Q: What does dielectric-dependent PBE0 give for the 1L-WS2–a-BeO interface (remark: a learned potential made the glass; this method failed its lab check)?
A: The calculated insulator gap is 8.335 eV.

Task: estimate the r²SCAN+rVV10 result for Ag(111)/rock salt-structured SrO(110).
Answer: spacing 2.60 Å

Q: What does r²SCAN with hybrid band edges give for the 4H-SiC–a-Zr0.9Dy0.1O1.95 interface (remark: a learned potential made the glass; 4f levels left out)?
A: The hole barrier is 2.035 eV.

Q: What does r²SCAN+rVV10 give for the InGaSb2(100) (P-4m2) [zincblende (110)]/HgCdTe2(112) (P-4m2) [zincblende (110)] heterointerface, coincidence cell 4 (remark: not checked against measurements)?
A: The valence offset (film less substrate) is 0.35 eV and the conduction offset (film less substrate) is 0.15 eV.

Task: estimate the r²SCAN+rVV10 result for GaN(0001)A (P63mc) on GaSe(0001) (P-6m2).
Answer: work of separation 0.42 J/m², shortest distance across 1.83 Å and interface dipole -0.26 eV

Task: estimate the r²SCAN+rVV10 with HSE06 band edges result for the InGaAs2(100) (P-4m2) [zincblende (110)]/InGaP2(112) (P-4m2) [zincblende (110)] heterointerface, coincidence cell 4 (remark: not checked against measurements).
Answer: valence offset (film less substrate) 0.56 eV and conduction offset (film less substrate) -0.67 eV

Q: What does r²SCAN+rVV10 give for Ag(100) (Fm-3m) on Ni3S2(10-11) (R32)?
A: The work of separation is 1.54 J/m², the shortest distance across is 2.57 Å and the contact potential is -0.38 eV.

Q: What does r²SCAN+rVV10 give for P-6m2 MoP(10-10) on P42/mnm NiF2(110) (remark: this method failed a lab check: work of separation)?
A: The work of separation is 0.74 J/m².

Task: estimate the r²SCAN+rVV10 result for the CdSnAs2(110) (I-42d)/CdZnTe2(112) (P-4m2) [zincblende (110)] heterointerface, coincidence cell 2 (remark: not checked against measurements).
Answer: valence offset (film less substrate) 0.02 eV and conduction offset (film less substrate) -1.10 eV

Q: What does r²SCAN+rVV10 with HSE06 band edges give for TiSi2(010) (Cmcm) on CuAlTe2(110) (I-42d) (remark: this method failed a lab check: a barrier's change between two metals on one substrate)?
A: The electron barrier is 1.35 eV and the hole barrier is 0.76 eV.

Q: What does r²SCAN give for the Ga/BP(001) interface?
A: The interface energy is 0.92 J/m².

Task: estimate the r²SCAN result for the V4As3/AlSb(001) interface.
Answer: interface energy 1.03 J/m²

Q: What does r²SCAN give for Bi in place of Ge or Si at the interface of Si0.75Ge0.25 on Si(110) (1.19×10¹⁴ per cm²) (remark: the alloy is an ordered stand-in)?
A: The energy relative to the main interface site (in place of Si, in the interior of Si) is 0.02 eV, the energy relative to the main interface site (in place of Si, in the fifth atomic layer of Si) is 0.02 eV, the energy relative to the main interface site (in place of Si, in the third atomic layer of Si) is 0.01 eV, the energy relative to the main interface site (in place of Si, in the second atomic layer of Si) is 0.02 eV, the energy relative to the main interface site (in place of Si, in the first atomic layer of Si) is 0.01 eV and the energy relative to the main interface site (in place of Ge, in the second atomic layer of Si0.75Ge0.25) is 0.00 eV.

Task: estimate the r²SCAN+rVV10 with HSE06 band edges result for LaPb3(111) (Pm-3m) on BaMg2As2(0001) (P-3m1) (remark: this method failed a lab check: a barrier's change between two metals on one substrate).
Answer: electron barrier 0.59 eV and hole barrier 0.98 eV

Q: What does r²SCAN+rVV10 give for NiAl(110)/orthorhombic perovskite-structured SrHfO3(001) (remark: this method failed a lab check: a work of adhesion's change between two substrates)?
A: The work of separation is 1.55 J/m², the work of adhesion (at most twice the metal's surface energy) is 1.55 J/m² and the contact angle is 103 degrees.

Task: estimate the a dielectric-dependent hybrid + SOC result for β-Al1.25In0.5Ga0.25O3/β-Al0.5Ga1.5O3 on β-Al1.25In0.5Ga0.25O3(010).
Answer: electron barrier from the first layer into the second 0.041 eV, calculated first layer's gap 5.591 eV and calculated second layer's gap 5.400 eV